DFT results

| Compound | System | Theory | Remark | Result |
|---|---|---|---|---|
| HF-modified Si(100) (3.4 HF nm⁻² added to the bare p(2×2) buckled-dimer surface) | recoil ejection of F from the surface, outermost F coordinated to 1 Si of the surface, kicked straight out along the normal, lateral cell area 1.18 nm², 0 K | r²SCAN molecular dynamics | this method missed its lab check on differences between elements' cohesive energies; from the kinematics of one elastic head-on hit from behind, so not a sputtering threshold | He ion energy at which the maximum energy transfer equals the threshold recoil energy 11.7 eV; Ne ion energy at which the maximum energy transfer equals the threshold recoil energy 6.71 eV; Ar ion energy at which the maximum energy transfer equals the threshold recoil energy 7.67 eV; Kr ion energy at which the maximum energy transfer equals the threshold recoil energy 11.1 eV; Xe ion energy at which the maximum energy transfer equals the threshold recoil energy 15.2 eV; knock-on threshold (incident electron energy) 55.1 keV |
| the reaction Si3H8* → SiH3SiH2* + SiH3* on Si-terminated CoSi2(111) precovered with 16.1 Si per nm² | 1.12 nm² cell | harmonic transition-state theory on RPBE//rev-vdW-DF2 | - | log10 kb (s⁻¹ per site, unit coverages) at 300 °C -6.9; log10 of the reaction probability per gas-surface collision at 300 °C -17.0 |
| an isolated pair of neutral Sn and Hg atoms | lowest electronic state found, relative to the separate atoms | scalar-relativistic r²SCAN | not checked against measurements | potential energy of interaction with the atoms 1.5 Å apart 39.21 eV; potential energy of interaction with the atoms 1.6 Å apart 25.35 eV; potential energy of interaction with the atoms 1.8 Å apart 10.30 eV; potential energy of interaction with the atoms 2 Å apart 3.777 eV; potential energy of interaction with the atoms 2.2 Å apart 0.984 eV; potential energy of interaction with the atoms 2.4 Å apart -0.145 eV |
| amorphous In-Ga-Zn oxide (In:Ga:Zn = 1:1:4) | O atom (bonded to 2 In and 2 Zn; to 2 In and 1 Zn without the defect; 2.41 Å from the defect) at interstitial H (charge -1; as a hydroxyl; nearest metals Zn at 2.5 Å, In at 2.5 Å, Zn at 2.6 Å, Zn at 2.6 Å and In at 2.7 Å) | DFT-r2SCAN | not checked against measurements; a learned potential made the glass; it may ionize in a larger cell; metals trap two of the electrons, and in HSE06 such forms are almost never as stable as charge +1; includes a lasting rearrangement of the glass; without the cell's charged background, about 0.2 eV higher per unit of positive charge; with the core hole its sign may differ | initial-state O 1s core-level shift (CLS) from the mean O binding energy in the defect-free film -0.18 eV; initial-state O 1s core-level binding energy shift relative to the same atom in the defect-free structure 0.55 eV |
| low-density a-InGaZnO₄ (ρ = 4.75 g/cm³) | O atom (bonded to 1 In, 1 Ga and 1 Zn at 1.84 to 2.14 Å), quenched sample no. 8, free of defects | DFT-r2SCAN | such values missed their lab check; a learned potential made the glass | ¹⁷O QCC (C_Q) 5.82 MHz; electric field gradient asymmetry parameter 0.34 |
| C replacing Si at the (114)[1-10] STGB in C11b WSi₂ | on a Si site at a distance of 1.1 Å from the grain boundary plane, 1 solute atom per 0.82 nm² of boundary | DFT-r2SCAN | not checked against measurements; the solute relaxes over 1 Å off that site | impurity segregation energy with respect to a substitutional lattice site in bulk WSi₂ (negative if bound) -1.05 eV |
| process HF + Si(OH)₂(NHSiH₃)(CH₂SiH₃) → SiH₃(NH₂) + SiF(OH)₂(CH₂SiH₃) in the aqueous phase | 1 M undissociated species in pure water, implicit solvent only | PBE0-D3(BJ)/SMD//B3LYP-D4 | checked against only a few measurements; the continuum hydrates HF too weakly | change in Gibbs energy on reaction at 25 °C -71.6 kJ/mol |
| pristine Mo(110) | reaction Mo(NtBu)2(NMe2)2 → Mo(NtBu)(NMe2)2* + NtBu* (Mo(NtBu)2(NMe2)2 = bis(tert-butylimido)bis(dimethylamido)molybdenum) at a full inhibitor layer of acetylacetone (enol) (bound by Hacac → C5H7O2* + ½ H2; 3.3 per nm²), less one molecule per cell,, in-plane cell area 1.54 nm², pressure of the gas 10 Pa | transition-state theory on r²SCAN+rVV10 | not checked against measurements; from a constrained structure, not a true saddle; its electronic state is in doubt; the final products' energy is unknown; with estimated vibrations | log10(net TOF / s⁻¹) at 150 °C, without competing reactions -49.1; log10(net TOF / s⁻¹) at 250 °C, without competing reactions -40.9; log10(net TOF / s⁻¹) at 350 °C, without competing reactions -35.3 |